Computed values

With r²SCAN+U, we obtain for Na$_{2}$Cu$_{3}$(SeO$_{3}$)$_{4}$·4H$_{2}$O (space group P2$_{1}$/c) a net magnetic moment μ of 0.00 μ_B/atom.

Calculations on MnNiPdGa (space group F$\bar{4}$3m) with DFT-r2SCAN yield a net magnetic moment μ of 1.14 μ_B/atom.

With r²SCAN+U, we obtain for YFeO$_{4}$ (space group I4$_{1}$/amd) a net magnetic moment μ of 0.50 μ_B/atom.

Calculations on KEuSiS$_{4}$ (space group P2$_{1}$) with DFT-r2SCAN yield a net magnetic moment μ of 0.86 μ_B/atom.

With DFT-r2SCAN, we obtain for Ba$_{12}$Pt$_{2}$Au$_{5}$ (space group C2/m) a net magnetic moment μ of 0.04 μ_B/atom.

Calculations on SrCe$_{5}$P$_{6}$ (space group C2/m) with r²SCAN+rVV10 yield a net magnetic moment μ of 0.33 μ_B/atom.

Calculations on Ce$_{4}$Co$_{2}$Sn$_{5}$ (space group C2/m) with DFT-r2SCAN yield a net magnetic moment μ of 0.00 μ_B/atom.

With r²SCAN+U, we obtain for Mo2O2(PO4)(P2O7) (space group P-1) a net magnetic moment μ of 0.06 μ_B/atom.

With r²SCAN+U, we obtain for NaNpF$_{6}$ (space group Fm$\bar{3}$m) a net magnetic moment μ of 0.25 μ_B/atom.

Calculations on C$_{14}$H$_{12}$CuN$_{6}$O$_{2}$S$_{2}$ (space group P$\bar{1}$) with r²SCAN+rVV10 yield a net magnetic moment μ of 0.03 μ_B/atom.

Calculations on KIrO$_{3}$ (space group Pn$\bar{3}$) with DFT-r2SCAN yield a net magnetic moment μ of 0.00 μ_B/atom.

With DFT-r2SCAN, we obtain for CuSbBO$_{5}$ (space group C2/c) a net magnetic moment μ of 0.00 μ_B/atom.

With DFT-r2SCAN, we obtain for Zr$_{2}$NiSb (space group P2$_{1}$/m) a net magnetic moment μ of 0.00 μ_B/atom.

With DFT-r2SCAN, we obtain for CaEu(OH)2Cl2 (space group P3m1) a net magnetic moment μ of 0.88 μ_B/atom.

With DFT-r2SCAN, we obtain for beta-Cu$_{5}$O$_{2}$(SeO$_{3}$)$_{2}$Cl$_{2}$ a net magnetic moment μ of 0.00 μ_B/atom.

Calculations on Ni$_{3}$Cu (space group I4/mmm) with DFT-r2SCAN yield a net magnetic moment μ of 0.48 μ_B/atom.